a single Sb adatom at a B step (with a triangular microfacet) of Rh(111) | transition-state theory on PBEsol (remark: the same calculation in r2SCAN+rVV10 missed its lab check on barriers) | jump rate per path parallel to the step at its foot, 25 °C: 23 s⁻¹ | jump rate per path parallel to the step at its foot, 100 °C: 3500 s⁻¹ | jump rate per path parallel to the step at its foot, 250 °C: 1.1e+06 s⁻¹ | jump rate per path parallel to the step at its foot, 400 °C: 2.6e+07 s⁻¹